Calculated properties

Calculations on one impact of a neutral 25 eV Ar atom on reconstructed amorphous SiO2 with F (incident along the normal, aimed at a point 0.1 Å from the highest atom, which is F, on a line that passes 0.10 Å from F 0.8 Å above the top and 1.02 Å from Si 0.4 Å below the top, slab at 0 K, at the moment of the greatest force on the projectile) with r2SCAN molecular dynamics (remark: the total energy wasn't well conserved; one trajectory, not a mean; a learned potential made the glass) yield a kinetic energy E_kin of the bombarding particle of 10.24 eV.

With harmonic transition-state theory on r2SCAN+rVV10//rev-vdW-DF2, we obtain for scission of surface-bound Hf(NH)Cl into surface-bound HfCl and NH on the Hf/N termination of HfN(100) (remark: the same calculation in rev-vdW-DF2 missed its lab check on barriers) a log10 of the forward rate constant in s⁻¹ at 200 °C of -15.9, a log10 of the forward rate constant in s⁻¹ at 300 °C of -11.0, a log10 of the forward rate constant in s⁻¹ at 400 °C of -7.5 and a log₁₀(k_−1/s⁻¹), reverse step, per site with θ = 1 for each reacting adsorbate, T = 300 °C of 8.8.

With r2SCAN+rVV10, we obtain for bare Rh(100) following iodine adsorption, 3.5 × 10¹⁴ cm⁻² I added (1.15 nm² surface cell) (remark: its electronic state is in doubt; r2SCAN+rVV10's magnetism here may be an artefact; this method missed its lab check on level shifts) a work function (WF) of 4.28 eV and a work-function difference, modified minus unmodified surface of -0.92 eV.

With GGA-PBEsol, we obtain for randomly placed interstitial N atoms in CoSi (P213) (12.0 per 100 lattice sites, begun with parallel moments) (remark: not fully relaxed) an average magnitude of the atomic magnetic moments of 0.00 μ_B and a largest absolute magnetic moment on any atom of 0.16 μ_B.

Calculations on a Nb atom (bonded to 5 Cl, and to Ni of the surface) of intact adsorbed NbCl5 on bare NiAl(110) surface (surface concentration Γ = 1.08 nm⁻²) with RPBE ΔSCF on r2SCAN+rVV10 geometries (remark: not checked against measurements; about the mean of a spin-split line; less sure for a transition metal in a compound) yield a shift in Nb 3d5/2 core ionisation energy (binding energy plus adsorbate-free surface work function) relative to niobium attached to 5 Cl in NbCl5 gas of -5.52 eV.

With ωB97M-V/SMD//B3LYP-D4, we obtain for Si–Ge bond cleavage in SiH2(GeH3)-GeH3 (a cluster model of SiGe) by HF2⁻ in aqueous solution (1 M etchant, no further explicit water, associative path) (remark: this method missed its lab check; with so few waters the separated reactants lie too high, so the etchant seems too reactive) an electronic energy change from the isolated reactants to the product complex of -105.6 kJ mol⁻¹.

With r2SCAN+rVV10, we obtain for Gd replacing Mg (Gd_Mg) in cubic CdMg3Te4 (P-43m) (ordered alloy) a dNN(Gd–Te) at q = +1 of 2.97 Å, an off-center distance of the Gd dopant, charge state +1 of 0.02 Å, a dNN(Gd–Te) at q = -1 of 3.00 Å and an off-center distance of the Gd dopant, charge state -1 of 0.35 Å.

With B3LYP-D4/C-PCM, we obtain for the first intermediate in the aqueous cleavage of the Si-Si bond of Si(NH2)3-SiH3 (a cluster model of silicon-rich nitride) by HF2⁻ (3 further explicit waters, etchant at 1 mol/L, associative path; at this point: adduct) a Si–Si_LG distance (LG: leaving group) of 2.357 Å, a length of the new Si-F bond of 1.740 Å and an angle subtended at the central atom by the added group and the leaving group of 89 deg.

Calculations on the reaction SiCl3* → SiCl2* + Cl* (further dissociation; following Si2Cl6 → SiCl3* + SiCl3*; the grafted Si is bonded to one O of the surface; SiCl3 = trichlorosilyl) on clean (-111) facet of monoclinic ZrO2 (1.33 nm² surface cell) with r2SCAN+rVV10 (remark: the saddle covers only part of the step) yield a ZPE contribution to the activation energy of -0.01 eV.

Calculations on the aqueous [Ge(C3H2O4)2(OH)(H2O)]⁻ ion (octahedral, singlet, ligand bound by 4 carboxyl O; ligand, in any protonation state: malonate) with B3LYP-D4/C-PCM with no outer waters yield a r(O–H) for the most positive H of 0.974 Å, a zero-point vibrational energy (ZPVE) of 393.4 kJ mol⁻¹ and a coordination number of germanium of 6.

With HSE06 on r2SCAN geometries, we obtain for the nearest metal to an H on metal at interstitial H (charge -1) in amorphous In-Ga-Zn oxide (In:Ga:Zn = 5:1:6) (remark: such values missed their lab check, which had only other elements; a learned potential made the glass; some sites include a lasting rearrangement of the glass; most sites probably have a lower form) an absolute value of C_Q(¹¹⁵In), averaged over 9 In-occupied sites of 215 MHz, a min. absolute ¹¹⁵In QCC (C_Q, 9 In sites) of 172 MHz, a max abs(C_Q) for ¹¹⁵In over 9 sites where that atom is In of 261 MHz and a ¹¹⁵In NQCC (C_Q) magnitude scatter (1σ, N = 9 In sites) of 31 MHz.

Calculations on wurtzite GaN with Ca on 8.33% of the cation sites and Hf on 8.33% of the cation sites ((0001) film at +2% biaxial strain, one quasi-random Ga40Ca4Hf4N48 cell) with r2SCAN+rVV10 (remark: the same calculation in HSE06 missed its lab check) yield a computed energy gap (counting any defect levels) of 1.88 eV.

With r²SCAN, we obtain for wurtzite GaN with Fe on 4.17% of the cation sites (stress-free, one quasi-random Ga46Fe2N48 cell) (remark: not checked against measurements) a c-axis longitudinal speed of sound under open-circuit conditions of 8.09 km s⁻¹.

Calculations on CH3OH adsorbed on Mo(321) precovered with 1.2 C6H6 per nm² (1.67 nm² cell) with rev-vdW-DF2 (remark: this method missed its lab check on clean surfaces) yield a ΔE_ads (negative for stable adsorption) of -0.98 eV.

Calculations on the surface reaction SiF4* → SiF3* + F* over PtSi(011), Si-terminated, axes b < a < c, with a preadsorbed Si density of 10.1 per nm² (surface cell area 1.58 nm²) with rev-vdW-DF2 (remark: this method missed its lab check on clean surfaces' barriers) yield an Ea from the adsorbed reactant of 0.80 eV, a transition-state energy relative to the separately adsorbed products of 1.50 eV and a transition-state energy relative to the gas-phase reactant of 0.56 eV.

With DD-PBE0 on HSE06 geometries, we obtain for Sn replacing Hf (Sn_Hf) in tetragonal HfSiO4 (hafnium(IV) silicate) (I41/amd) (charge -1, spin 1/2, about D2d symmetry, nucleus: Si with 4 O at 1.61 to 1.63 Å, 3.65 Å from the atom with the most spin, mean of 4 alike) (remark: this charge is never the stable one; the isotropic part lacks core polarization) a ²⁹Si isotropic hf coupling (Axx + Ayy + Azz)/3 of -16.0 MHz and an anisotropic ²⁹Si hyperfine constant b (A∥ = a + 2b) of -1.42 MHz.

With RPBE//rev-vdW-DF2, we obtain for the surface reaction RuCl4(ads) + Si(ads) → RuCl3(ads) + SiCl(ads) on Ru(0001) bearing 11.8 preadsorbed Si per nm² (surface cell area 1.02 nm²) (remark: the layer has a lower arrangement that the search missed; the barrier may be too high, as the path starts above the reactants' lowest state; the surface itself rearranges; a lower path, on which other bonds change too, may exist; only an estimate, as no saddle converged) a coverage-induced shift of the transition-state energy from its clean-surface value, both relative to the gas phase of 1.02 eV.

With HSE06 ΔSCF on r2SCAN+rVV10 geometries, we obtain for a Cl atom (in Cl4Ta; bonded to Ta; Cl-Ta 2.33 Å; one of 2 alike) of reacted TaCl5 (split into Cl4Ta (on O and Zn) and Cl (on Zn)) on (0001)-oriented wurtzite-phase ZnO, surface-hydroxylated to 5.6 bridging OH groups/nm² (surface concentration Γ = 0.92 nm⁻²) (remark: not checked against measurements; the slab has an unscreened polarization field; other products may be lower) a Cl 2p3/2 BE shift from the 5-atom average of Cl bonded to Ta in gas-phase TaCl5 of -4.10 eV.

Calculations on the gas-phase TS for protolytic formation of W(NH2)3Cl3 from W(NH2)2Cl4 and NH3 with release of HCl (reaction step 2 of 2 on the singlet potential energy surface) with ωB97X-D3(BJ) yield a hydrogen–chlorine distance for the bond that the reaction forms of 1.45 Å and a MBO(H–Cl) for the bond formed during the reaction of 0.69.

With RPBE//rev-vdW-DF2, we obtain for AlCp adsorbed on Al/Ru-terminated RuAl(110) (remark: the same calculation in rev-vdW-DF2 missed its lab check on binding energies; an adsorbate's ring lies on the surface, and has nearly left its metal) an adsorption free energy in the harmonic approximation at 200 °C and 10 Pa of -0.20 eV, an adsorption free energy in the harmonic approximation at 300 °C and 10 Pa of 0.08 eV and an adsorption free energy in the harmonic approximation at 400 °C and 10 Pa of 0.36 eV.

With HISS, we obtain for V_Ga near the HfO2/(110)-oriented GaAs interface (7.1 Å deep in GaAs at the lower interface 2, GaAs(110)/HfO2, 4 As neighbours) (remark: one site in one model; shallow levels aren't counted; the defect moves or rebonds away from this site) a most stable defect charge state with the Fermi energy at the valence-band maximum of GaAs of 3 e and a charge state with the lowest formation energy for EF at the CBM of GaAs of -3 e.

Calculations on the gas-phase DEA reaction TiF4(AsH3) + e⁻ → TiF3(AsH3)⁻ + F with CCSD(T)//ωB97X-D3(BJ) (remark: not checked against measurements; some of this molecule's thresholds have a large triples correction; spin-contaminated) yield a thermodynamic threshold energy at 0 K of 4.79 eV.

Calculations on a 6-atom Ir cluster on bare α-MoO3(010) (lowest form found, unreacted with the surface) with rev-vdW-DF2 (remark: the same calculation in r2SCAN+rVV10 missed its lab check; includes a change of depth between the clusters) yield a dissociation energy into adsorbed 3-atom and 3-atom clusters of 1.98 eV.

With DD-RSH-CAM, we obtain for Mn replacing Al (Mn_Al) in tetragonal AlInP2 (P-4m2) (remark: less sure for a partly filled d or f shell; this method missed its lab check) a transition level ε(0/1−) measured from the VBM of 0.27 eV and a transition level ε(0/1−) measured down from the CBM of 2.11 eV.